Computed values

## a 5-atom Al cluster on hydroxylated α-Al2O3(0001), with 15.3 bridging OH per nm², unreacted with the surface
PBEsol results
remark: the same calculation in r2SCAN+rVV10 missed its lab check; may include a change of the surface itself; rests on an intact structure that is metastable against reacting with the surface
energy of the heaped or upright form less the flat-lying form: -1.05 eV

## Sb_5 cluster on the clean distorted cubic TaN(100) surface, no reaction with the surface
RPBE results
remark: the same calculation in r2SCAN+rVV10 missed its lab check; a larger cell may hold a lower, longer shape; a soft, vacancy-free slab, unlike the real crystal
energy of the heaped or upright form less the flat-lying form: 0.69 eV

## 6-atom Al cluster on TiN(111) capped by 1 ML O occupying the N sites of the following layer, no reaction with the surface
r²SCAN+rVV10 results
remark: this method missed its lab check; a larger cell may hold a lower, longer shape; an idealized termination; the flat form isn't level
energy of the heaped or upright form less the flat-lying form: -0.11 eV

## a 6-atom Ag cluster on bare β-Si3N4(0001), unreacted with the surface
rev-vdW-DF2 results
remark: the same calculation in r2SCAN+rVV10 missed its lab check; the surface is metastable, as it has a lower form; the flat form isn't level
energy of the heaped or upright form less the flat-lying form: -0.07 eV

## Al_6 cluster adsorbed on Ru(0001), no reaction with the surface
PBEsol results
remark: the same calculation in r2SCAN+rVV10 missed its lab check; a much lower form may have been missed; a larger cell may hold a lower, longer shape
energy of the heaped or upright form less the flat-lying form: 3.32 eV

## Bi 6-atom cluster on dimerized Si(100)-(2×1) carrying a single H on every dimer atom, no reaction with the surface
HSE06+D3(BJ)//r²SCAN+rVV10 results
remark: the same calculation in r2SCAN+rVV10 missed its lab check; the flat form isn't level
energy of the heaped or upright form less the flat-lying form: -2.24 eV

## Mo_4 cluster adsorbed on Ta(110), no reaction with the surface
RPBE results
remark: the same calculation in r2SCAN+rVV10 missed its lab check
energy of the heaped or upright form less the flat-lying form: 1.88 eV

## 5-atom Mo cluster on bare β-Mo2N(001), no reaction with the surface
PBEsol results
remark: the same calculation in r2SCAN+rVV10 missed its lab check
energy of the heaped or upright form less the flat-lying form: 0.06 eV

## Bi_4 cluster adsorbed on Cu(111), no reaction with the surface
RPBE results
remark: the same calculation in r2SCAN+rVV10 missed its lab check; a larger cell may hold a lower, longer shape
energy of the heaped or upright form less the flat-lying form: 1.60 eV

## Mo cluster with 6 atoms on Mo(110), no reaction with the surface
PBEsol results
remark: the same calculation in r2SCAN+rVV10 missed its lab check
energy of the heaped or upright form less the flat-lying form: 2.00 eV

## Rh_2 cluster on α-cristobalite SiO2(101) with 4.9 Si-CH3 groups per nm², no reaction with the surface
HSE06+D3(BJ)//r²SCAN+rVV10 results
remark: the same calculation in r2SCAN+rVV10 missed its lab check; rests on an intact structure that is metastable against reacting with the surface; the program warned about an electronic state
energy of the heaped or upright form less the flat-lying form: 0.39 eV

## a 2-atom Ta cluster on monolayer 1T-HfS2, unreacted with the surface
HSE06+D3(BJ)//r²SCAN+rVV10 results
remark: the same calculation in r2SCAN+rVV10 missed its lab check; rests on an intact structure that is metastable against reacting with the surface; the program warned about an electronic state
energy of the heaped or upright form less the flat-lying form: 1.36 eV

## a 5-atom W cluster on bare WC(0001), ending in W, unreacted with the surface
r²SCAN+rVV10 results
remark: this method missed its lab check
energy of the heaped or upright form less the flat-lying form: 1.09 eV

## Sb_3 on clean AlN(10-10), no reaction with the surface
rev-vdW-DF2 results
remark: the same calculation in r2SCAN+rVV10 missed its lab check
energy of the heaped or upright form less the flat-lying form: 1.32 eV

## a 4-atom Ni cluster on a free monolayer of MoS2, with one top S in 16 missing, unreacted with the surface
rev-vdW-DF2 results
remark: the same calculation in r2SCAN+rVV10 missed its lab check
energy of the heaped or upright form less the flat-lying form: 0.13 eV

## Au_2 cluster adsorbed on Co(0001), no reaction with the surface
r²SCAN+rVV10 results
remark: this method missed its lab check
energy of the heaped or upright form less the flat-lying form: 1.80 eV

## Ta_2 cluster supported on a WSe2 monolayer, no reaction with the surface
r²SCAN+rVV10 results
remark: this method missed its lab check; rests on an intact structure that is metastable against reacting with the surface; the heaped form may be barely stable, or a saddle; the flat form isn't level
energy of the heaped or upright form less the flat-lying form: 1.01 eV

## Ti_4 on clean GaN(10-10), no reaction with the surface
rev-vdW-DF2 results
remark: the same calculation in r2SCAN+rVV10 missed its lab check; a much lower form may have been missed; rests on an intact structure that is metastable against reacting with the surface; the flat form isn't level
energy of the heaped or upright form less the flat-lying form: 2.13 eV

## a 4-atom Ta cluster on Ir(111), unreacted with the surface
PBEsol results
remark: the same calculation in r2SCAN+rVV10 missed its lab check; rests on an intact structure that is metastable against reacting with the surface
energy of the heaped or upright form less the flat-lying form: 1.24 eV

## Bi_3 cluster adsorbed on W(110), no reaction with the surface
r²SCAN+rVV10 results
remark: this method missed its lab check
energy of the heaped or upright form less the flat-lying form: 3.47 eV

## Ir_4 cluster adsorbed on Rh(111), no reaction with the surface
PBEsol results
remark: the same calculation in r2SCAN+rVV10 missed its lab check
energy of the heaped or upright form less the flat-lying form: 0.76 eV

## a 6-atom Pt cluster on bare monoclinic HfO2(-111), unreacted with the surface
r²SCAN+rVV10 results
remark: this method missed its lab check; rests on an intact structure that is metastable against reacting with the surface; the flat form isn't level
energy of the heaped or upright form less the flat-lying form: -0.27 eV

## Ru_4 on clean MgO(100), no reaction with the surface
rev-vdW-DF2 results
remark: the same calculation in r2SCAN+rVV10 missed its lab check
energy of the heaped or upright form less the flat-lying form: 0.68 eV

## a 6-atom Ag cluster on monolayer WS2, unreacted with the surface
rev-vdW-DF2 results
remark: the same calculation in r2SCAN+rVV10 missed its lab check; the flat form isn't level
energy of the heaped or upright form less the flat-lying form: -0.13 eV